Simulation summary

| Compound | Symmetry | Case | Method | Remark | Result |
|---|---|---|---|---|---|
| gadolinium and tantalum co-doped HfO2, monoclinic P21/c polymorph, 6.25% and 6.25% of cation sites respectively | - | zero external stress, random alloy modelled by one Hf28Gd2Ta2O64 SQS | r2SCAN+rVV10 | not checked against measurements | isotropic aggregate bulk modulus, (KV + KR)/2 178 GPa; GH 99 GPa |
| single Pd atom on free-standing ML 1H-MoS2 with one empty S column | - | - | HSE06+rVV10 on r2SCAN+rVV10 geometries | not checked against measurements | Eb for penetration through the sheet, from the landing site 3.83 eV |
| NiAl bicrystal (CsCl structure type) with Al atoms replaced by Cl at its Σ9 (221)[1-10] symmetric tilt boundary | - | 1.35 solute atoms/nm² | PBEsol | not checked against measurements; a lower structure may exist | lowest segregation energy relative to the same kind of site in bulk NiAl (negative if bound) -1.50 eV |
| gaseous trihydrido(trimethylamine)aluminium (AlH3(NMe3)) | - | N atom (bonded to 3 C and Al), in the isolated-molecule limit | r2SCAN+rVV10 | - | r(N-C) 1.48 angstrom; r(N-Al) 2.04 angstrom |
| amorphous ternary oxide containing indium and zinc in a mole ratio of 1 to 3 | - | Zn atom (bonded to 3 O; to 4 O without the defect; 2.25 Å from the defect) at an O vacancy holding one H (charge -1; as H on metal; the missing O was bonded to 3 In and 1 Zn; nearest metals In at 1.7 Å, Zn at 2.0 Å, Zn at 2.2 Å, Zn at 2.7 Å and Zn at 3.0 Å) | LAK on r2SCAN geometries | such values missed their lab check; a learned potential made the glass; it may ionize in a larger cell; metals trap two of the electrons, and in HSE06 such forms are almost never as stable as charge +1 | ⁶⁷Zn NQCC (C_Q) 47.0 MHz |
| free-standing (001) slab of monoclinic (P21/c) HfO2 with 6 cation layers | - | 2×1 cell, bare, doped with 1 La for Hf and 1 interstitial H per 53 Å² cell, dopants in the middle layers | one-shot HSE06 on r2SCAN+rVV10 orbitals and geometries | not checked against measurements | ΔE_sol (host + hexagonal La2O3 + H2O → doped host + monoclinic HfO2) 0.981 eV per La |
| gas-phase reaction CH3CH(CH3)NC(CH3)NC(CH3)CH3 → CH3C(CH3)NC(CH3)N + CH3CHCH3 | - | - | a collision-limit estimate on ωB97M(2)//PBE0-D3(BJ) with Lindemann falloff | not checked against measurements | log10 of the upper limit to the rate constant in s⁻¹ at 300 °C in 100 Pa of N2 -9.2 |
| CCN(ads) → CN(ads) + C(ads) on mixed-terminated (Co/Si) CoSi(100) | - | - | harmonic transition-state theory on RPBE//rev-vdW-DF2 | the surface itself rearranges | 300 °C reverse rate constant per site at unit coverages, log10(k/s⁻¹) 6.4 |
| otherwise H-terminated Si(001)-(2×1) | - | reaction Si2H5* + H* → SiH2* + SiH4(g) (elimination from an adsorbed fragment; the group's SiH3 leaves with the other site's H, and its Si atom bonds to that site) at the two atoms of one dimer (Ge-Si2H5 and Ge-H), cell cross-section 2.36 nm² parallel to the surface | transition-state theory on rev-vdW-DF2//r2SCAN+rVV10 | not checked against measurements; a lower path may exist | log10[k(400 °C)/s⁻¹] -1.4; log10[k(600 °C)/s⁻¹] 2.4; log10[k(800 °C)/s⁻¹] 4.8; log10[k(1000 °C)/s⁻¹] 6.4 |
| RuAl | Pm-3m, No. 221 | substitutional Ti on the Al site at the [001](110) unstable stacking fault | PBEsol on r2SCAN geometries | not checked against measurements; the reference site may not be converged; the straight path's top, though a path that relaxes sideways is lower | E_seg at the site nearest the fault plane, negative for binding 0.483 eV; segregation energy at the lowest-energy site near the fault (negative = bound) -0.016 eV |
| rutile SnO2 | P42/mnm | B on Sn's site, charge -1, B relaxed off the site, like an interstitial beside a vacancy, no free-carrier scattering, 1e20 defects/cm³, averaged over directions | HSE06 (partly with r2SCAN force constants) + T-matrix and Boltzmann transport | the same calculation in r2SCAN missed its lab check on dopants that give free carriers; the defect's scattering is probably a little low | lattice thermal conductivity at 300 K with defect scattering from force-constant changes only 26.7 W m-1 K-1 |
| anti-aligned PtS2 bilayer in the AbC AcB registry | - | biaxially strained by -2%, stacking written from the bottom layer up, anion sites capitalized | rev-vdW-DF2 | not checked against measurements | energy of the valence band top measured from the vacuum level above -5.985 eV; conduction band minimum relative to the top vacuum level -4.857 eV |
| Al | Fm-3m, No. 225 | freestanding 1.38 nm thick membrane with (111) surface orientation, made, number of atomic layers: 6, T: 300 K, transport axis: [1-21] | r2SCAN | not checked against measurements | ballistic conductance per unit width 25.7 G₀/nm; Sharvin conductance per unit cross section GSh/A 1.44 ×10¹⁵ S/m²; specific ballistic conductance (G/A) divided by its bulk value 1.01; CRTA conductivity divided by the bulk value at identical τ 0.842 |
| Si–N scission by HF(aq) at SiF2-NH in cyclo-SiF2NH(SiH2NH)2 (Si3N4 cluster model) | - | 1 M etchant, 3 more waters treated explicitly, associative channel | LC-ωPBE-D3(BJ)/SMD//B3LYP-D4 | this method missed its lab check; ωB97M-V's Si-N barriers are far below those from measured etch rates | largest free energy barrier at 25 °C measured from the reactants or any preceding minimum 52.8 kJ/mol; per-bond log10 TST rate (rate in s⁻¹) for 1 M etchant at T = 25 °C 3.5 |
| bare Mo(110) | - | surface Mo atom (bonded to 2 H and 10 Mo; 0.1 Å above the adsorbate-free surface's top heavy atom) beside intact adsorbed H2, coverage 0.89 per nm² | r2SCAN+rVV10 | at best metastable, as a reacted form is lower | r(Mo-H) 1.88 angstrom; d_min(Mo–Mo) 2.72 angstrom; largest bond length d(Mo–Mo) 3.15 angstrom |
| amorphous In-Ga-Zn oxide (In:Ga:Zn = 1:2:1) | - | In atom (neighbours O at 2.12, 2.15, 2.17 and 2.27 Å; nearest metal Zn at 3.16 Å; 1.84 Å from the defect) with the most spin in its sphere at an O vacancy (charge +1; the missing O was bonded to 1 In and 2 Zn; nearest metals Zn at 1.8 Å, In at 1.8 Å, Zn at 1.9 Å, Ga at 3.5 Å and Ga at 3.7 Å) | LAK on r2SCAN geometries | a learned potential made the glass; this form is never the stable one in HSE06 | s-orbital spin population in the atom's PAW sphere 0.143 electrons; p spin population ρp inside the atom's PAW sphere 0.074 electrons; spin-up minus spin-down d occupation in the atom's PAW sphere 0.002 electrons |
| La2Si2O7 glass | - | reaction Si-O + H2O → Si-OH + H-O of one molecule with one Si-O bond, attack at Si 4-fold coordinated by O, leaving O linked to 1 Si and 2 La at 100° and 145° to the reacting bond, one 1.62 Å bond chosen for low product energy | PBE0-D3(BJ) on r2SCAN+rVV10 geometries | a learned potential made the glass | calculated zone-centre energy gap of the cell prior to the molecule's arrival 6.68 eV; calculated Γ-point band gap of the supercell in the pre-reaction complex 6.73 eV; calculated Γ-point band gap of the product supercell 6.74 eV |
| amorphous InGaZnO_x (In/Ga/Zn molar ratio 2/1/3) | - | O atom (neighbours Zn at 2.03 Å (which has 4 O), In at 2.08 Å (4 O), In at 2.25 Å (4 O), In at 2.31 Å (6 O); 2.71 Å from the defect) at an O vacancy (charge +1; the missing O was bonded to 2 In, 1 Ga and 1 Zn; nearest metals In at 1.9 Å, Zn at 2.2 Å, Ga at 2.3 Å, In at 2.8 Å and Zn at 3.7 Å) | r2SCAN | a learned potential made the glass; this form is never the stable one in HSE06 | s-orbital spin population in the atom's PAW sphere 0.007 electrons; p spin population ρp inside the atom's PAW sphere 0.059 electrons |
| free-standing (001) slab of monoclinic (P21/c) Hf0.5Zr0.5O2 with 4 cation layers | - | Hf/Zr alternating plane by plane, after adsorption of 2 H2O per side per 27 Å² cell | LDA on r2SCAN+rVV10 geometries | not checked against measurements; sensitive to the arrangement of H | magnitude of the vacuum-level offset between the two faces 0.16 eV |
| gaseous WH3⁺ | - | quintet, rearranged, cation of: tungsten trihydride | ωB97X-D3(BJ) | a ground state's spin is unsure | smallest W–H separation 1.677 angstrom |
| Ta((CH3)3CNH2)(NH)* → Ta(NH)* + (CH3)3CNH2* on the N-terminated ε-TaN(10-11) surface | - | - | optB88-vdW//rev-vdW-DF2 | the same calculation in rev-vdW-DF2 missed its lab check; the barrier may be far too high, as the path may not begin at the reactant's lowest pose | forward barrier Ea,fwd, referenced to the adsorbed reactant 1.43 eV |
| polar orthorhombic (Pca21) Hf0.5Zr0.5O2 with Ga on 6.25% of the cation sites and F on 3.12% of the anion sites | - | σ = 0, Hf15Zr15Ga2O62F2 SQS (one configuration), monodomain, direction 1 = longest axis, direction 3 = +P defined from the fluorite structure | r2SCAN+rVV10 | not checked against measurements | second-order elastic constant C44 82 GPa; second-order elastic constant C55 77 GPa; second-order elastic constant C66 117 GPa |
| product complex of the gas-phase protolysis CoCp2 + HI → CoCpI + CpH | - | spin doublet | PBE0-D3(BJ)//ωB97X-D3(BJ) | not checked against measurements | relative enthalpy at 298 K (vs. separated reactants) -52.1 kJ/mol |
| amorphous InGaZnO4 | - | O atom (neighbours Ga at 1.87 Å (which has 4 O), Zn at 1.93 Å (4 O), In at 2.08 Å (5 O); 2.76 Å from the defect) at an O vacancy (charge +2; the missing O was bonded to 2 In and 1 Zn; nearest metals Zn at 2.0 Å, In at 2.1 Å, In at 2.3 Å, Zn at 2.7 Å and Zn at 3.1 Å) | LAK ΔSCF on r2SCAN geometries | not checked against measurements; a learned potential made the glass; without the cell's charged background, about 0.2 eV higher per unit of positive charge | EB(O 1s) − ⟨EB(O 1s, defect-free film)⟩ 0.40 eV |
| Cl substituting for one Al atom at a depth of 4.0 Å in Al-terminated Al3Ti(110) | - | - | BEEF-vdW on rescaled rev-vdW-DF2 geometries | the same calculation in rev-vdW-DF2 missed its lab check on pure metals | formation energy of substitutional Cl on the Al site relative to HCl(g) − 1/2 H2(g) and Al(s) 1.87 eV |
| polar orthorhombic (Pca21) ZrO2 with La on 3.12% of the cation sites, Gd on 3.12% of the cation sites and compensating vacancies on 1.56% of the O sites | - | stress-free, one quasi-random Zr30LaGdO63 cell, lowest unconstrained path found for polarization reversal in 32 formula units | HSE06 on r2SCAN+rVV10 geometries | 4f levels left out | calculated energy band gap (at the transition state) 5.13 eV |
| amorphous Al2O3 surface with an F coverage of 7.2 nm⁻² | - | reaction Al(CH3)* + 2 F* → Al vacancy + AlF2(CH3)(g) at a top Al atom (originally bonded to 2 O and 2 F), simulation cell with a 1.11 nm² cross-section parallel to the surface | rev-vdW-DF2//r2SCAN+rVV10 | not checked against measurements; one patch of a glass that a learned potential made; the surface is metastable, as it has a lower form | energy required for desorption of the etch product 2.64 eV |
| 4H-SiC | - | hydrogen–carbon complex (H_{i}–C_{i}), 4H polytype, charge 0, Cs symmetry, local vibrational mode: the 5th highest of 7, mostly of atoms other than the defect's H and C | r2SCAN | - | harmonic frequency 1049 cm-1; harmonic frequency with ¹³C substituted for ¹²C at the defect C atom 1047 cm-1; harmonic LVM frequency ω with ¹³C instead of ¹²C at one neighbour 1.40 Å from the defect C atom 1021 cm-1 |
| a-SiO2 with an OH site density of 4.1 sites/nm² | - | reaction O-[C5H13O2Si]* + HfCl4 → O-HfCl3* + [C5H13O2Si]Cl at a full inhibitor layer of trimethoxy(propyl)silane (bound by Si(nPr)(OMe)3 + H* → SiC5H13O2* + CH4O; 2.8 per nm²), less one molecule per cell,, in-plane cell area 1.45 nm², pressure of the gas 10 Pa | transition-state theory on rev-vdW-DF2//r2SCAN+rVV10 | not checked against measurements; an unconfirmed saddle; one patch of a glass that a learned potential made; the slab has a lower form; with estimated vibrations | log10 of the surface reaction rate constant relative to the adsorbed state, k in s⁻¹, T = 250 °C -7.4 |
| NO-covered Si-terminated tetragonal WSi2(112) | - | 1.24 nm² of surface per periodic cell | rev-vdW-DF2 | not checked against measurements; the surface itself rearranges; lies above a mixture of thinner and denser layers in rev-vdW-DF2 | E_ads per adsorbate at 8.0 nm⁻² (average, negative = bound) -2.39 eV |
| gas-phase ion-pair formation e⁻ + AcOnBu → CH3CH2CH2CHOC(O)CH3⁺ + H⁻ + e⁻ | - | parent molecule: butyl acetate | PBE0-D3(BJ)//ωB97X-D3(BJ) | not checked against measurements | thermodynamic threshold (T = 0 K) 9.94 eV |
| a-Si3N4 slab terminated by NH2 (4.3 nm⁻²) and NH (4.3 nm⁻²) | - | reaction [C2H3O2]* + Ru(cymene)(chd) → [C2H3O2]Ru(cymene)* + chd (Ru(cymene)(chd) = (1,3-cyclohexadiene)(p-cymene)ruthenium) at a full inhibitor layer of acetic acid (bound by AcOH + NH2* → C2H3O2* + NH3; 4.3 per nm²), cell footprint 1.16 nm² | rev-vdW-DF2//r2SCAN+rVV10 | not checked against measurements; from a constrained structure, not a true saddle; its edge-sharing tetrahedra may be unusually reactive; one patch of a glass that a learned potential made; the slab has a lower form; the true top may be higher | ΔETS (vs. separated reactants) 2.61 eV; activation barrier relative to the adsorbed state 3.46 eV |